Au2BiSb (gold bismuth antimonide) (R-3m, #166) / r2SCAN+rVV10 / field gradient Vzz (Bi): 0.34 ×10²¹ V/m² / field gradient's asymmetry (Bi): 0.00 / quadrupole coupling size (Bi): 3.47 MHz / highest NQR line (Bi): 0.578 MHz / field gradient Vzz (Sb): 1.11 ×10²¹ V/m² / field gradient's asymmetry (Sb): 0.00
K2SeI6 (I4/m) / r2SCAN+rVV10 / field gradient Vzz (K): -0.66 ×10²¹ V/m² / field gradient's asymmetry (K): 0.00 / quadrupole coupling size (K): 0.967 MHz / highest NQR line (K): 0.484 MHz / field gradient Vzz (Se): 3.52 ×10²¹ V/m² / field gradient's asymmetry (Se): 0.00
Na2Ti2Sb2O (I4/mmm, #139) / DFT-r2SCAN / field gradient Vzz (O): -2.01 ×10²¹ V/m² / field gradient's asymmetry (O): 0.10 / quadrupole coupling size (O): 1.25 MHz / highest NQR line (O): 0.373 MHz
CsAsF6 (R-3) / DFT-r2SCAN / field gradient Vzz (Cs): 1.67 ×10²¹ V/m² / field gradient's asymmetry (Cs): 0.00 / quadrupole coupling size (Cs): 0.138 MHz / highest NQR line (Cs): 0.030 MHz / field gradient Vzz (As): -0.28 ×10²¹ V/m² / field gradient's asymmetry (As): 0.00
C10H4ClMnO4S (P-1, #2) / r2SCAN+rVV10 / field gradient Vzz (Mn): -4.08 ×10²¹ V/m² / field gradient's asymmetry (Mn): 0.18 / quadrupole coupling size (Mn): 32.5 MHz / highest NQR line (Mn): 9.69 MHz / field gradient Vzz (S): 15.4 ×10²¹ V/m² / field gradient's asymmetry (S): 0.77
Sc2Ni6P5 (scandium nickel phosphide) (I4/mmm, #139) / DFT-r2SCAN / field gradient Vzz (Sc): -0.81 ×10²¹ V/m² / field gradient's asymmetry (Sc): 0.00 / quadrupole coupling size (Sc): 4.31 MHz / highest NQR line (Sc): 0.924 MHz
intermetallic Pt9Cu2In (P4/mmm, #123) / DFT-r2SCAN / field gradient Vzz (Cu): -0.24 ×10²¹ V/m² / field gradient's asymmetry (Cu): 0.00 / quadrupole coupling size (Cu): 1.25 MHz / highest NQR line (Cu): 0.626 MHz / field gradient Vzz (In): 0.58 ×10²¹ V/m² / field gradient's asymmetry (In): 0.00
Ca2Ag3Ge2 (calcium silver germanide) (C2/m, #12) / DFT-r2SCAN / field gradient Vzz (Ca): 1.07 ×10²¹ V/m² / field gradient's asymmetry (Ca): 0.33 / quadrupole coupling size (Ca): 1.06 MHz / highest NQR line (Ca): 0.225 MHz / field gradient Vzz (Ge): 8.93 ×10²¹ V/m² / field gradient's asymmetry (Ge): 0.96
Ba(OH)Br (P63mc, #186) / DFT-r2SCAN / field gradient Vzz (Br): 3.53 ×10²¹ V/m² / field gradient's asymmetry (Br): 0.00 / quadrupole coupling size (Br): 26.3 MHz / highest NQR line (Br): 13.2 MHz
intermetallic SrMg6Cu2 (P4/mmm, #123) / DFT-r2SCAN / field gradient Vzz (Sr): 2.93 ×10²¹ V/m² / field gradient's asymmetry (Sr): 0.00 / quadrupole coupling size (Sr): 21.6 MHz / highest NQR line (Sr): 3.61 MHz / field gradient Vzz (Cu): -1.78 ×10²¹ V/m² / field gradient's asymmetry (Cu): 0.00
brownmillerite-type Ca2MnGaO5 (Pnma, #62) / r2SCAN+U / field gradient Vzz (Ca): 2.54 ×10²¹ V/m² / field gradient's asymmetry (Ca): 0.55 / quadrupole coupling size (Ca): 2.51 MHz / highest NQR line (Ca): 0.520 MHz / field gradient Vzz (Mn): 1.39 ×10²¹ V/m² / field gradient's asymmetry (Mn): 0.42
intermetallic Ba3AgSn3 (C2/m, #12) / DFT-r2SCAN / field gradient Vzz (Ag): 13.7 ×10²¹ V/m² / field gradient's asymmetry (Ag): 0.12